DFT results

Compound	Symmetry	System	Functional	Remark	Result
orthorhombic titanium disilicide	Fddd	substitutional chromium on the silicon site (CrSi), rich limits set by the pure elements or spontaneous vacancies, ignoring other compounds	optB86b-vdW on r2SCAN geometries	not checked against measurements	heat of solution of bulk chromium at the Ti-rich limit 1.04 eV; heat of solution of bulk chromium at the Si-rich limit 1.87 eV
oxygen interstitial close to the amorphous HfO2/amorphous In3GaZn2O8 interface	-	4.3 Å into the amorphous In3GaZn2O8 from interface 2, bonded to 2 In + 2 Zn at charge +2, bonded to 3 In + 1 Zn at charge -2	r2SCAN	one site in one model; the glass itself may hold the carrier; the defect moves or rebonds away from this site; its depth differs with its charge; the same calculation in HSE06 missed its lab check	E_t − E_v (+2/+1), a-In3GaZn2O8 0.07 eV
adsorbate-free Al(111)	-	surface Al atom (bonded to 7 Al, and to 2 O of the adsorbate; 0.2 Å above the adsorbate-free surface's top heavy atom) beside reacted RuO4 (split into O3Ru (on Al) and O (on Al)), coverage 0.91 per nm²	r2SCAN ΔSCF on r2SCAN+rVV10 geometries	its lab check passed, but had no case like this; other products may be lower	Al 2p3/2 core-level binding energy relative to E_F (calibrated against one experimental peak) 73.50 eV; XPS chemical shift of Al 2p3/2 from the substrate component 0.85 eV; initial-state contribution to the Al 2p3/2 core-level shift relative to the substrate peak 0.45 eV; final-state term of ΔE_B(Al 2p3/2) relative to the substrate peak 0.40 eV
Mo(C6H6)2* → Mo(cyclo[CCHCHCHCHCH])(C6H6)* + H* on Mo(321) with 1.2 C6H6 per nm² already adsorbed	-	1.67 nm² cell	harmonic transition-state theory on RPBE//rev-vdW-DF2	DFT didn't follow the whole path; may be too fast, as any rise to the separated fragments isn't counted	log₁₀ of the reaction probability per gas-surface collision at 300 °C, without blocking by the layer 0.0
amorphous indium gallium zinc oxide with an atomic ratio of In:Ga:Zn = 5:1:3	-	O atom (neighbours Zn at 1.93 Å (which has 4 O), Zn at 1.97 Å (4 O), Zn at 1.98 Å (4 O), In at 2.40 Å (5 O); 3.06 Å from the defect) at an O vacancy (charge 0; the missing O was bonded to 3 In and 1 Zn; nearest metals Zn at 1.7 Å, In at 2.0 Å, In at 2.2 Å, In at 2.8 Å and Zn at 3.0 Å)	LAK ΔSCF on r2SCAN geometries	not checked against measurements; a learned potential made the glass; it may ionize in a larger cell	O 1s core-level binding energy shift relative to the O average in the defect-free film -0.50 eV
elemental silicon-I	-	zinc–chromium complex (Zn_Si–Cr_i), net spin 3 μB at charge +1 and 4 μB at charge 0	r2SCAN + one-dimensional multiphonon theory with HSE06 coupling	from an extrapolated curve; other routes probably dominate; such values missed their lab check badly, and real capture can be far faster	σ_n (direct multiphonon, 300 K, q = +1) 3e-22 cm²
tungstenite (tungsten(IV) sulfide)	P63/mmc	carbon–vacancy complex (CS–VS), 2H polytype, at the measured lattice, charge 0, C3v symmetry, local vibrational mode: the highest of 2, 2-fold degenerate	r2SCAN	-	proportion of the vibrational mode's kinetic energy localised on the carbon of the defect 0.96
gaseous Ru(Me-amd)2(NH2)2(CO)	-	Me-amd: N,N'-dimethylacetamidinate	ωB97M-V//ωB97X-D3(BJ)	a species has a lower, rearranged form	E(triplet) − E(singlet) 24.9 kJ mol⁻¹
a-InGaO (In:Ga = 1:2)	-	In atom (bonded to 6 O; to 5 O without the defect; 2.85 Å from the defect) at an O vacancy (charge +2; the missing O was bonded to 3 In and 1 Ga; nearest metals In at 2.3 Å, In at 2.3 Å, Ga at 2.5 Å, In at 2.9 Å and Ga at 3.6 Å)	r2SCAN	not checked against measurements; a learned potential made the glass; includes a lasting rearrangement of the glass; without the cell's charged background, about 0.2 eV higher per unit of positive charge; with the core hole its sign may differ	In 1s XPS binding energy shift (initial-state approximation) referenced to the mean of all In sites in the defect-free film 0.23 eV; ΔE_B(In 1s, initial state) with respect to the same site in the defect-free cell 0.17 eV
amorphous indium gallium zinc oxide with an atomic ratio of In:Ga:Zn = 1:2:1	-	Ga atom (bonded to 4 O; 3.07 Å from the defect) at an O vacancy (charge 0; the missing O was bonded to 1 In and 2 Ga; nearest metals Ga at 1.6 Å, Ga at 1.6 Å, In at 2.9 Å, Ga at 3.1 Å and Zn at 3.1 Å)	r2SCAN	not checked against measurements; a learned potential made the glass; with the core hole its sign may differ	Ga 1s XPS binding energy shift (initial-state approximation) referenced to the mean of all Ga sites in the defect-free film -0.01 eV; ΔE_B(Ga 1s, initial state) with respect to the same site in the defect-free cell -0.14 eV
a-ZnSnO3	-	reaction Zn-O + NH3 → Zn-NH2 + H-O of one molecule with one Zn-O bond, at one 1.96 Å bond picked for a low product, with the attacked Zn bonded to 4 O, and the leaving O to 3 Zn and 1 Sn at angles of 98°, 109° and 148° to the bond	r2SCAN+rVV10	this method missed its lab check on reaction energies; a learned potential made the glass; other bonds change too; the search is unsure in glasses with a metal; the attacked bond doesn't fully break; includes a lasting rearrangement of the glass	E(product) − E(empty glass) − E(free molecule) 0.15 eV
gallium-doped Si3Ge (P-4m2) containing 2.5×10²⁰ cm⁻³ of substitutional Ga_Si (0.694% of that sublattice)	-	ordered alloy, periodic array of neutral dopants, site beside 2 Si and 2 Ge, at the undoped r2SCAN lattice, site symmetry mm2, no spin-orbit coupling	TASK on r2SCAN geometries	the same calculation in HSE06 missed its lab check; another form is close in energy, and other methods may prefer it	computed E_g(doped) − E_g(undoped), taken between host-like band edges -0.044 eV
alpha-aluminum(III) oxide	-	substitutional tantalum on the aluminum site (TaAl), net spin 1 μB at charge -3 and 0 μB at charge -4, in a metastable form at charge -3	HISS	one charge is never the lowest (negative U); an unsure charge correction; such values missed their lab check	E(q = -3, R_eq of q = -4) − E(q = -3, R_eq of q = -3) 1.22 eV; Huang–Rhys factor on the q = -3 potential energy surface, starting from the q = -4 structure 22; effective phonon frequency ħΩ for charge state -3 in the -3/-4 configuration coordinate diagram 45 meV; E(q = -4, R_eq of q = -3) − E(q = -4, R_eq of q = -4) 1.23 eV; Huang–Rhys factor on the q = -4 potential energy surface, starting from the q = -3 structure 22; effective phonon frequency ħΩ for charge state -4 in the -3/-4 configuration coordinate diagram 45 meV
proton dissociation step [Au(C6H5N3)(H2O)3]^3+ <=> [Au(C6H5N3)(OH)(H2O)2]^2+ + H^+ in water	-	ligand, in any protonation state: benzotriazole	r2SCAN-D4/SMD//B3LYP-D4 with no outer waters and a literature proton hydration energy	the same calculation in ωB97M-V/SMD missed its lab check; the method's mean absolute error on like measurements is 4.0 log units	dissociation constant (pKa, 25 °C) -18.6
Si–O bond cleavage in Si(OSiH3)(OH)2-OH (SiO2 cluster model) by HF with H3PO4 in aqueous solution	-	3 further explicit waters, etchant at 1 mol/L, its parts already together, associative path	ωB97M-V/SMD//B3LYP-D4	this method missed its lab check	electronic energy of the reactant complex relative to the isolated reactants -43.1 kJ mol⁻¹; E_elec rel. to isolated reactants (TS1, Si-F formation/H transfer) -21.0 kJ mol⁻¹; relative electronic energy of the first intermediate (adduct, separated reactants = 0) -44.3 kJ mol⁻¹; electronic energy of the second transition state (hydrogen transfer) with respect to the isolated reactants -33.0 kJ mol⁻¹; electronic energy of the second intermediate (adduct) relative to the isolated reactants -48.5 kJ mol⁻¹; E_elec(TS3, Si–O cleavage) − ΣE_elec(isolated reactants) -36.1 kJ mol⁻¹
Rh(chd)* → Rh* + chd* on Rh(100)	-	chd: 1,3-cyclohexadiene	rev-vdW-DF2	the barrier may be far too high, as the path may not begin at the reactant's lowest pose; DFT didn't follow the whole path	transition-state Rh–C bond length for the bond being broken 2.19 Å; abs(ν_imag) at the TS, rigid slab 90 cm-1; Bader charge on the adsorbate in the transition state (net) -0.02 e; change in forward activation energy on including zero-point energy -0.12 eV
a-InGaO (In:Ga = 2:1)	-	O atom (bonded to 4 In; 3.40 Å from the defect) at an O vacancy holding one H (charge -1; as H on metal; the missing O was bonded to 4 In; nearest metals In at 2.1 Å, In at 2.2 Å, In at 2.3 Å, In at 2.4 Å and Ga at 2.7 Å)	r2SCAN	not checked against measurements; a learned potential made the glass; it may ionize in a larger cell; metals trap two of the electrons, and in HSE06 such forms are almost never as stable as charge +1; without the cell's charged background, about 0.2 eV higher per unit of positive charge; with the core hole its sign may differ	O 1s XPS binding energy shift (initial-state approximation) referenced to the mean of all O sites in the defect-free film 0.04 eV; ΔE_B(O 1s, initial state) with respect to the same site in the defect-free cell -0.01 eV
AuAl2	Fm-3m	free-standing 1.73 nm thick (111) film, 15 atomic layers, both faces Al-terminated and cut 0.87 Å above the next Au layer	r2SCAN	-	relaxed interlayer distance between layers 1 and 2 from the top 0.699 Å; relaxed interlayer distance between layers 2 and 3 from the top 0.848 Å; relaxed interlayer distance between layers 3 and 4 from the top 1.747 Å
reaction TiCpCl3* → TiCpCl2* + Cl* on Si/Ti-terminated Ti5Si3(0001)	-	-	harmonic transition-state theory on RPBE//rev-vdW-DF2	the program warned about an electronic state; the path may rise further; it probably has a faster way to split; only an estimate, as no saddle converged	decadic logarithm of the forward rate coefficient in s⁻¹ at 200 °C 12.3; decadic logarithm of the forward rate coefficient in s⁻¹ at 300 °C 12.3; decadic logarithm of the forward rate coefficient in s⁻¹ at 400 °C 12.2; base-10 logarithm of the reactive sticking coefficient at 300 °C 0.0
interstitial F in amorphous In-Zn oxide (In:Zn = 5:1)	-	mean over sites	r2SCAN	a learned potential made the glass; not checked against measurements; a lower hop is often missed; one hop doesn't show how mobile it is	minimum E_a for a single F hop (q = -1) 0.98 eV
monoclinic zirconium(IV) oxide	-	silicon–hydrogen complex (Si_Zr–H_i), charge 0, spin 1/2, about C1 symmetry, nucleus: H with 1 O at 1.00 Å, part of the defect, 1.93 Å from the atom with the most spin	r2SCAN on HSE06 geometries	this charge is never the stable one	A_iso(¹H) 3.87 MHz; ¹H anisotropic hyperfine constant b (A∥ = a + 2b) 36.7 MHz; site spin magnetisation (Voronoi-cell integration) 0.224 electrons
cubic gallium monophosphide	F-43m	Ga recoil, bonded to 4 P, 144-atom cell at 0 K, kicked about 3° off [100], 53° from pointing at a bonded neighbour, on a line that passes 1.8 Å from the P atom 4.2 Å ahead, one trajectory after a recoil of 18.8 eV	RPBE on r2SCAN geometries	not checked against measurements	trajectory maximum of E_pot − E_pot(perfect crystal) 12.71 eV
rutile magnesium difluoride	P42/mnm	substitutional carbon on the magnesium site (CMg), in the growth that favours it most, with chemical potentials relative to the elements of 0 eV for C and -6.51 eV for Mg	r2SCAN with HSE06 band edges	an unsure finite-size correction; not checked against measurements	E_f(q = -2, E_F = E_VBM) 19.42 eV; E_f(q = -3, E_F = E_VBM) 29.05 eV; E_f(q = -4, E_F = E_VBM) 39.10 eV
V_O+H complex in a-InTiO with In:Ti = 5:1	-	Fermi level at the conduction band minimum, against ½O2 and ½H2	DD-PBE0	a learned potential made the glass; not checked against measurements; single trapped electrons weren't searched, and may be lower in hybrids	std. dev. of formation energy over sites, q = +1 0.32 eV